r2SCAN meta-GGA run on tetragonal MnFe2B(110) surface (I-4, tetragonal), 11.8 Å slab finished: surface energy σ = 2.09 J m⁻²
HSE06 hybrid DFT run on monoclinic BaSbAs(010) surface (P2_1/m, monoclinic), 8.5 Å slab (remark: doubtful: it includes the strain energy of another functional's geometry) finished: surface energy σ = 0.35 J m⁻²
HSE06 hybrid DFT run on rhombohedral zinc hexafluorostannate (ZnSnF6) (R-3, rhombohedral), (10-10)-oriented surface, 7.6 Å slab (remark: doubtful: it includes the strain energy of another functional's geometry) finished: surface energy σ = 0.69 J m⁻²
SevenNet-0 (machine-learned potential) run on hR24-tungsten triboride(10-10) surface, 4.5 Å slab finished: surface energy σ = 2.97 J m⁻²
DFT (PBEsol) run on L12 Pt3Sn(111) surface (Pm-3m, cubic), 6.9 Å slab finished: surface energy σ = 1.50 J m⁻²
DFT (PBEsol) run on GaAlAsSb (Pmm2), (010) surface, 10.5 Å film finished: surface energy σ = 0.65 J m⁻²
PET-OMat-S (machine-learned potential) run on monoclinic Ba3In4Ge2(010) surface (C2/m, monoclinic), 7.1 Å slab finished: surface energy σ = 0.53 J m⁻²
HSE06 hybrid DFT run on SrCa4S5 (C2/m), (100) surface, 11.6 Å film finished: surface energy σ = 1.26 J m⁻²
PET-OMat-S (machine-learned potential) run on rhombohedral Cs4ZnAs2(11-20) surface (R-3m, rhombohedral), 9.2 Å slab finished: surface energy σ = 0.18 J m⁻²
HSE06 hybrid DFT run on tetragonal BeAg2SnSe4(100) surface (I-4, tetragonal), 5.9 Å slab (remark: doubtful: it includes the strain energy of another functional's geometry) finished: surface energy σ = 0.59 J m⁻²
DFT (PBEsol) run on rhombohedral Pb2CdSnSe4(11-20) surface (R3m, rhombohedral), 8.4 Å slab finished: surface energy σ = 0.31 J m⁻²
PET-OMat-S (machine-learned potential) run on hexagonal MnAl5(10-10) surface (P6_322, hexagonal), 12.4 Å slab finished: surface energy σ = 1.38 J m⁻²